Calculated properties

interstitially incorporated Ir in amorphous HfAl2O5, in charge state +3, E_F = (E_VBM + E_CBM)/2, averaged over the most favourable site per cell | PBEsol on r2SCAN geometries (remark: not checked against measurements; a learned potential made the glass; the glass settled further in some cells) | solution energy relative to bulk Ir 4.83 eV | solution energy referenced to the isolated Ir atom -3.54 eV
SiO2(101) (α-cristobalite, 4.9 single silanols/nm²), band of the O-H stretch of hydrogen-bonded OH bonded to Si (one mode per cell) at the reacting site after the step O-HfCl3* + iPrOH → O-HfCl2(OiPr)* + HCl (earlier: HfCl4 binds at O-H and loses Cl as HCl), slab model with a cell area of 1.6 nm² | DFT-PBEsol (remark: such values missed their lab check in r2SCAN+rVV10; another conformer than in r2SCAN+rVV10; the product may have lower forms) | harmonic wavenumber 3386 cm-1
amorphous Ga-Zn-O with Ga:Zn = 2:1, Ga atom (bonded to 4 O; 3.03 Å from the defect) at interstitial H (charge +1; as a hydroxyl; nearest metals Ga at 2.4 Å, Zn at 2.5 Å, Ga at 2.6 Å, Ga at 3.0 Å and Ga at 3.1 Å) | DFT-r2SCAN (remark: such values missed their lab check; a learned potential made the glass; the sign means little, as η is near 1) | ⁷¹Ga NMR quadrupolar coupling parameter C_Q 12.5 MHz | electric field gradient asymmetry parameter 0.95
clean wurtzite ZnO(10-10), C atom (in C6H14N; bonded to H, N and 2 C; one of 2 alike) of the adsorbed product of the step SiH3* → SiH2* + H* (earlier: SiH3(NiPr2) dissociates at its bond to NiPr2), surface coverage 0.75 nm⁻² | r2SCAN+rVV10 (remark: the product may have lower forms) | r(C-H) 1.09 Å | r(C-N) 1.49 Å | internuclear distance of the carbon-carbon bond 1.53 Å | height relative to the topmost heavy atom of the surface before adsorption 2.2 Å
perovskite-phase BaZrO3 with 1 bismuth and 1 lithium co-substituted for barium in every 8 formula units, stress-free P4mm structure, most stable ordering found, pseudocubic frame with a ≤ b ≤ c | PBEsol on r2SCAN+rVV10 geometries (remark: this method missed its lab check) | high-frequency dielectric constant along a 4.92 | ε_∞ (E ∥ b) 4.92 | clamped-ion dielectric constant in the c direction 4.88
cubic Sc2O3 [Ia-3], interstitial Co, in the growth that favours it most, with chemical potentials relative to the elements of 0 eV for Co | r2SCAN with HSE06 band edges (remark: a lower state may be missing; an unsure finite-size correction; not checked against measurements) | energy of formation for net charge +4 with the electron chemical potential at the VBM -4.57 eV
HfO2/SiO2 on s-Si0.5Ge0.5(001) (pseudomorphic to Si), Si dangling bond (backed by two Si and one Ge) with added F (charge 0; 0.2 Å into the amorphous SiO2 from the Si0.5Ge0.5/SiO2 interface at the channel's upper face; nearest its centre are F at 0.8 Å, Si at 0.8 Å and Si at 2.8 Å) in a stack | PBEsol on HSE06 geometries (remark: atoms' shifts narrowly missed their lab check; one small model of the interface; the alloy is an ordered stand-in) | Ge 2p ΔBE due to the defect (initial state, single atom, r = 4.4 Å from the defect centre) 0.01 eV | O 1s ΔBE due to the defect (initial state, single atom, r = 4.4 Å from the defect centre) -0.05 eV | O 1s ΔBE due to the defect (initial state, single atom, r = 4.5 Å from the defect centre) -0.03 eV | Si 2p ΔBE due to the defect (initial state, single atom, r = 4.5 Å from the defect centre) -0.04 eV
amorphous In-Ga-O with In:Ga = 1:5, O atom (bonded to 1 In and 2 Ga; 2.89 Å from the defect) at an O vacancy (charge 0; the missing O was bonded to 3 Ga; nearest metals Ga at 1.4 Å, Ga at 1.6 Å, Ga at 2.8 Å, Ga at 3.2 Å and Ga at 3.4 Å) | DFT-r2SCAN (remark: not checked against measurements; a learned potential made the glass; with the core hole its sign may differ) | O 1s BE shift (initial state only) vs. mean O BE of the defect-free film -0.60 eV | change in the atom's initial-state O 1s binding energy on introducing the defect -0.18 eV
Ge dangling bond back-bonded to three Ge atoms near the GeO2/Ge(111) interface, depth in Ge = 0.8 Å, relative to interface 2 | HISS (remark: one site in one model; the same calculation in HSE06 failed its lab check on Si and SiC) | defect level (0/-1) above E_V of germanium 0.45 eV
the aqueous cleavage of the W-O bond of WO2(OH)-OWO2OH (a cluster model of WO3) by water, 3 further explicit waters, in pure water, hydrolysis | B3LYP-D4/C-PCM (remark: this method missed its lab check; the metal has fewer neighbors than in many solids, so may react far more easily than its film; the metal may hold too few waters; ωB97M-V's barriers on metals are below measured ones; forms with a further bridge, which can be much lower, were left out) | Gibbs free energy rise ΔG (25 °C, between the two barrier-defining points of ωB97M-V) 27.6 kJ mol⁻¹
gaseous Si(SH)2, name: bis(sulfanyl)silicon | binary-encounter-Bethe (BEB) theory on G0W0 levels//ωB97X-D3(BJ) (remark: not checked against measurements) | peak position of the electron-impact ionization cross section 57 eV
Ga2O3 (amorphous), O atom (bonded to 3 Ga; 3.11 Å from the defect) at an O vacancy holding one H (charge +1; as H on metal; the missing O was bonded to 3 Ga; nearest metals Ga at 1.9 Å, Ga at 2.2 Å, Ga at 2.6 Å, Ga at 2.7 Å and Ga at 2.9 Å) | DFT-r2SCAN (remark: not checked against measurements; a learned potential made the glass; without the cell's charged background, about 0.2 eV higher per unit of positive charge; with the core hole its sign may differ) | O 1s BE shift (initial state only) vs. mean O BE of the defect-free film 0.36 eV | change in the atom's initial-state O 1s binding energy on introducing the defect 0.07 eV